First-principles data

When trigonal PtS₄Ti [#164] (using the TiPtSe₄ cell parameters) is calculated with rVV10, the lowest zone-center optical phonon frequency (negative if imaginary) is -105.7 cm-1. We ran r2SCAN on orthorhombic CuSc₄Sn₄Zn₃ [#44] and found that its lowest zone-center optical phonon frequency (negative if imaginary) is -78.33 cm-1. When monoclinic Ca₂Cu₄S₃Se [#8] is calculated with r2SCAN, the lowest zone-center optical phonon frequency (negative if imaginary) is 61.96 cm-1. We ran PBEsol on BaSrLa4Zn2O10 [I422] and found that its lowest zone-center optical phonon frequency (negative if imaginary) is 38.15 cm-1, its mean electronic dielectric constant ε∞ is 4.843, its zero-frequency electronic refractive index (directional average) is 2.201 and its signed birefringence (nε − nω) is -0.039. When CdHg2ZnS4 [I-42m] is calculated with HSE06, the lowest zone-center optical phonon frequency (negative if imaginary) is 35.15 cm-1. We ran PBEsol on orthorhombic B₂CoIr₂Sc [#66] (under biaxial strain of -1% in the (010) plane) and found that its lowest zone-center optical phonon frequency (negative if imaginary) is -81.29 cm-1. We ran PBEsol on rhombohedral HgS₂Se₂Zn₃ [#160] and found that its lowest zone-center optical phonon frequency (negative if imaginary) is 28.59 cm-1. When monoclinic AgBiPb [#12] is calculated with HSE06 (remark: doubtful: the cells may differ in a second way, such as a distortion that only some of them made, so their differences needn't come from the stated change), the lowest zone-center optical phonon frequency (negative if imaginary) is 27.88 cm-1. We ran PBEsol on monoclinic Pb₂PtS₂Se [#15] and found that its lowest zone-center optical phonon frequency (negative if imaginary) is -227.6 cm-1. When tetragonal HfNi₂Si₂ [#139] (at 10 GPa) is calculated with WC, the lowest zone-center optical phonon frequency (negative if imaginary) is 157.4 cm-1. When cubic GeIr [#198] (using the CoGe cell parameters) is calculated with PBEsol, the lowest zone-center optical phonon frequency (negative if imaginary) is 139.2 cm-1. When tetragonal Ni₅SbTe₂ [#139] (at 8 GPa) is calculated with r²SCAN+rVV10, the lowest zone-center optical phonon frequency (negative if imaginary) is 82.06 cm-1. We ran PBEsol on monoclinic Al₃Ga₂InN₆ [#8] (under biaxial strain of -3% in the (001) plane) and found that its lowest zone-center optical phonon frequency (negative if imaginary) is 133.7 cm-1, its mean electronic dielectric constant ε∞ is 5.370 and its zero-frequency electronic refractive index (directional average) is 2.317. When PbZrO3 [R-3c] is calculated with PBEsol, the lowest zone-center optical phonon frequency (negative if imaginary) is -79.11 cm-1. We ran vdW-DF-cx on trigonal HfS₆Ti₂ [#162] ((0001) biaxial strain, ε∥ = -1.5%, ε⊥ = 0) and found that its lowest zone-center optical phonon frequency (negative if imaginary) is 79.71 cm-1. We ran SevenNet-l3i5 (machine-learned potential) on V8Pd [I4/mmm] (at 3 GPa) and found that its lowest zone-center optical phonon frequency (negative if imaginary) is 97.78 cm-1. When NaLa2CsTe4 [P2/m] (on the lattice of NaLa2TlTe4) is calculated with MACE-MPA-0 (machine-learned potential), the lowest zone-center optical phonon frequency (negative if imaginary) is 32.73 cm-1. We ran GFN1-xTB (tight binding) on orthorhombic ordered Ge₀.₂₅Si₀.₇₅ [#59] and found that its lowest zone-center optical phonon frequency (negative if imaginary) is 82.26 cm-1. When L12 Pd₃Sn (under biaxial strain of +1.2% in the (001) plane) is calculated with AM05, the lowest zone-center optical phonon frequency (negative if imaginary) is 106.4 cm-1. When trigonal BPdTi [#164] is calculated with MACE-MPA-0 (machine-learned potential), the lowest zone-center optical phonon frequency (negative if imaginary) is 50.54 cm-1. We ran PET-OMat-S (machine-learned potential) on tetragonal HfNbTa [#107] and found that its lowest zone-center optical phonon frequency (negative if imaginary) is 105.6 cm-1. We ran HSE06 on cubic OTe₃Zn₄ [#215] (under biaxial strain of +3% in the (001) plane) and found that its lowest zone-center optical phonon frequency (negative if imaginary) is 56.23 cm-1. We ran r2SCAN on tetragonal Al₂NbPt [#123] and found that its lowest zone-center optical phonon frequency (negative if imaginary) is 98.06 cm-1. When NbTaW [Imma] is calculated with PBEsol, the lowest zone-center optical phonon frequency (negative if imaginary) is 102.0 cm-1.